Calculated properties

According to DFT (r2SCAN), Ba2Ag in Pnma has a magnetic moment per atom of 0.00 Bohr magnetons per atom.
According to r2SCAN+rVV10, Tl2NpS2Cl2 in C2/m has a magnetic moment per atom of 0.00 Bohr magnetons per atom.
At the DFT (r2SCAN) level, CaO10V4 in No. 25 shows a magnetic moment per atom of 0.13 Bohr magnetons per atom.
At the HSEsol level, covellite CuS shows a magnetic moment per atom of 0.00 Bohr magnetons per atom.
According to DFT (r2SCAN), CaGeIrO6 in No. 163 has a magnetic moment per atom of 0.00 Bohr magnetons per atom.
At the r2SCAN+rVV10 level, Cl3STc in No. 2 shows a magnetic moment per atom of 0.00 Bohr magnetons per atom.
At the r2SCAN+rVV10 level, Cs2NaPuCl6 in Fm-3m shows a magnetic moment per atom of 0.50 Bohr magnetons per atom.
At the DFT (r2SCAN) level, Ti5Rh4Au in Pmmm shows a magnetic moment per atom of 0.00 Bohr magnetons per atom.
At the DFT (r2SCAN) level, full-Heusler Ni2SnYb shows a magnetic moment per atom of 0.13 Bohr magnetons per atom.
According to DFT (r2SCAN), AuCo3La3 in No. 11 has a magnetic moment per atom of 0.00 Bohr magnetons per atom.
In the lab, Dy (P63/mmc) shows a saturation moment per atom of 10.2 μB (extrapolated to 0 K). At the r2SCAN+rVV10 level, hcp Dy in P63/mmc (remark: 4f moments left out) shows a magnetic moment per atom of 0.59 Bohr magnetons per atom.
According to DFT (r2SCAN), GeS6Y3 in No. 36 has a magnetic moment per atom of 0.00 Bohr magnetons per atom.
According to r2SCAN+U, monoclinic perovskite LaO3V has a magnetic moment per atom of 0.00 Bohr magnetons per atom.
At the DFT (r2SCAN) level, BaCa2Zn in No. 71 shows a magnetic moment per atom of 0.00 Bohr magnetons per atom.
According to r2SCAN+rVV10, Ce2RbSe6 in No. 71 has a magnetic moment per atom of 0.11 Bohr magnetons per atom.
At the r2SCAN+rVV10 level, Cs6HfS4 in No. 186 shows a magnetic moment per atom of 0.00 Bohr magnetons per atom.
According to r2SCAN+rVV10, Ba3NaO2 in No. 63 has a magnetic moment per atom of 0.00 Bohr magnetons per atom.
According to DFT (r2SCAN), SrCa2Al in P4/mmm has a magnetic moment per atom of 0.00 Bohr magnetons per atom.
According to r2SCAN0, CdI2-type I2Mn (remark: in its own antiferromagnetic order) has a magnetic moment per atom of 0.00 Bohr magnetons per atom.
At the B3LYP level, hexagonal close-packed Lu shows a magnetic moment per atom of 0.58 Bohr magnetons per atom.
According to r2SCAN+U+rVV10, Cl8Fe2SnTl in No. 1 has a magnetic moment per atom of 0.00 Bohr magnetons per atom.
According to r2SCAN+rVV10, Ca5Ge2Sb2 in Cmce has a magnetic moment per atom of 0.00 Bohr magnetons per atom.
According to DFT (r2SCAN), AgLi3Np2Se6 in No. 12 has a magnetic moment per atom of 0.00 Bohr magnetons per atom.
At the DFT (r2SCAN) level, AlLaSr in No. 63 shows a magnetic moment per atom of 0.00 Bohr magnetons per atom.